Task: estimate the revPBE result for ordered PbGe0.5Si2.5 [Cmm2].
Answer: electronic density of states near the Fermi level (within about 0.4 eV) 0.089 states/eV per atom

Task: estimate the PBE+D3(BJ) result for a substitutional Ga impurity at the Ge site (next to 4 Ge) in ordered Sn0.2Ge0.4Si0.4 [R3m] (dopant: Ga, 8.33%).
Answer: electronic density of states near the Fermi level (within about 0.4 eV) 0.098 states/eV per atom

Q: What does r2SCAN give for RuPt2Al3 intermetallic [P2/m]?
A: The electronic density of states near the Fermi level (within about 0.4 eV) is 0.302 states/eV per atom.

Task: estimate the PBEsol result for a neutral Mg vacancy (9-fold site) in YAgMg [P31m] (27-atom cell).
Answer: electronic density of states near the Fermi level (within about 0.4 eV) 0.906 states/eV per atom

Task: estimate the PBEsol result for neutral antisite Sn on the Si sublattice (next to 4 Sn) in SnGeSi [P3m1] (supercell size: 24 atoms).
Answer: electronic density of states near the Fermi level (within about 0.4 eV) 0.070 states/eV per atom

Q: What does r2SCAN give for a neutral N vacancy defect (site 2 of 2) in Zr2CN [P4/mmm] (supercell size: 48 atoms)?
A: The electronic density of states near the Fermi level (within about 0.4 eV) is 0.238 states/eV per atom.

Task: estimate the r2SCAN result for a neutral W-on-Mo antisite in WMo2TaN4 [P-6m2] (32-atom cell).
Answer: electronic density of states near the Fermi level (within about 0.4 eV) 0.313 states/eV per atom

Task: estimate the optB88-vdW result for scandium vanadium nitride (Sc2VN3) [P-3m1].
Answer: electronic density of states near the Fermi level (within about 0.4 eV) 0.301 states/eV per atom

Q: What does LDA give for the neutral Ar interstitial in germanium-IV (supercell size: 32 atoms)?
A: The electronic density of states near the Fermi level (within about 0.4 eV) is 0.244 states/eV per atom.

Task: estimate the r2SCAN result for SrRuO3 (SRO) [I4/mcm].
Answer: electronic density of states near the Fermi level (within about 0.4 eV) 0.299 states/eV per atom, spin polarization near EF -74.24 % and largest atomic spin magnetic moment 1.447 μB
Experiment gives SrRuO3 (perovskite, Pnma) an ordered moment of 1.4 μB (for Ru, neutron diffraction).

Task: estimate the LDA result for O substituting for N (next to 2 Hf and 4 Sc) in HfSc3N4 [Pm-3m] (1 in 16).
Answer: electronic density of states near the Fermi level (within about 0.4 eV) 0.158 states/eV per atom

Q: What does PBE+D3(BJ) give for a substitutional vanadium impurity at the Ta site in TaWS3Se [P3m1] (1/4 substitution)?
A: The electronic density of states near the Fermi level (within about 0.4 eV) is 0.316 states/eV per atom, the spin polarization near EF is -3.91 %, the total spin magnetic moment of the cell is 1.839 μB and the largest atomic spin magnetic moment is 0.928 μB.

Q: What does r2SCAN give for a neutral Ag vacancy in TiAg [P4/nmm] (32-atom cell)?
A: The electronic density of states near the Fermi level (within about 0.4 eV) is 0.466 states/eV per atom.

Q: What does PBEsol give for a neutral Cl vacancy (4-fold site) in Y2PCl3 [P4/mmm] (24-atom cell) (remark: doubtful)?
A: The electronic density of states near the Fermi level (within about 0.4 eV) is 0.381 states/eV per atom.

Q: What does LDA give for a neutral Nb-on-Ti antisite in NbTiS4 [P-6m2] (24-atom cell) (remark: doubtful: the cells may differ in a second way, such as a distortion that only some of them made, so their differences needn't come from the stated change)?
A: The electronic density of states near the Fermi level (within about 0.4 eV) is 0.642 states/eV per atom.

Q: What does PBEsol give for a substitutional vanadium impurity at the Mn site in beta-manganese dioxide [P4_2/mnm] (1/8 substitution)?
A: The electronic density of states near the Fermi level (within about 0.4 eV) is 0.234 states/eV per atom, the spin polarization near EF is 18.29 %, the total spin magnetic moment of the cell is 3.307 μB and the largest atomic spin magnetic moment is 2.204 μB.

Q: What does PBEsol give for Hf substituting for Na (site 1 of 3) in KNa4Ba [P-6m2] (12.5% Hf)?
A: The electronic density of states near the Fermi level (within about 0.4 eV) is 0.969 states/eV per atom.

Q: What does r2SCAN give for a neutral Si vacancy defect in scandium iridium silicide (Sc4Ir7Si6) [Im-3m] (supercell size: 34 atoms)?
A: The electronic density of states near the Fermi level (within about 0.4 eV) is 0.476 states/eV per atom.

Task: estimate the rSCAN result for a neutral Pd vacancy defect in Heusler LiPd2Ge (supercell size: 32 atoms).
Answer: electronic density of states near the Fermi level (within about 0.4 eV) 0.384 states/eV per atom

Q: What does PBE give for L12 NiPt3 [Pm-3m]?
A: The electronic density of states near the Fermi level (within about 0.4 eV) is 1.437 states/eV per atom, the spin polarization near EF is -27.35 % and the largest atomic spin magnetic moment is 0.627 μB.

Task: estimate the GFN1-xTB (tight binding) result for a neutral Mo-on-Nb antisite in NbMo2S3Se3 [P3m1] (36-atom cell).
Answer: electronic density of states near the Fermi level (within about 0.4 eV) 0.318 states/eV per atom

Q: What does PBE+D3(BJ) give for a substitutional In impurity at the Cu site (8-fold site) in ordered CuSe0.5Te0.5 [Pmm2] (1/16 substitution)?
A: The electronic density of states near the Fermi level (within about 0.4 eV) is 0.378 states/eV per atom.

Q: What does PBE give for ordered Si3.5Ge1.5C2 [Imm2]?
A: The electronic density of states near the Fermi level (within about 0.4 eV) is 0.168 states/eV per atom.

Q: What does PBEsol give for a substitutional Ga impurity at the Si site in lanthanum ruthenium silicide (LaRu3Si2) [P6/mmm] (dopant: Ga, 25%)?
A: The electronic density of states near the Fermi level (within about 0.4 eV) is 0.886 states/eV per atom.

Q: What does RPBE give for a neutral Sn vacancy in SnGe5 [P3m1] (24-atom cell)?
A: The electronic density of states near the Fermi level (within about 0.4 eV) is 0.241 states/eV per atom.

Task: estimate the LDA result for TiMoN2 [P3m1].
Answer: electronic density of states near the Fermi level (within about 0.4 eV) 0.476 states/eV per atom and largest atomic spin magnetic moment 0.000 μB

Task: estimate the LDA result for Pt3SSe5 [P3m1].
Answer: electronic density of states near the Fermi level (within about 0.4 eV) 0.248 states/eV per atom

Q: What does revTPSS give for Na substituting for Zr in HfZr3 [P63/mmc] (16.7% Na)?
A: The electronic density of states near the Fermi level (within about 0.4 eV) is 1.097 states/eV per atom.

Task: estimate the PW91 result for face-centered cubic palladium (remark: doubtful).
Answer: electronic density of states near the Fermi level (within about 0.4 eV) 1.661 states/eV per atom

Q: What does r2SCAN+rVV10 give for a neutral Te vacancy defect (site 4 of 8) in ordered Mo0.25W0.75Te2 [Pm] (supercell size: 24 atoms)?
A: The electronic density of states near the Fermi level (within about 0.4 eV) is 0.350 states/eV per atom.

Q: What does r2SCAN give for Hf4Zr2C3N3 [Cm]?
A: The electronic density of states near the Fermi level (within about 0.4 eV) is 0.217 states/eV per atom.

Task: estimate the PBE result for Sn2CGe [R3m].
Answer: electronic density of states near the Fermi level (within about 0.4 eV) 0.208 states/eV per atom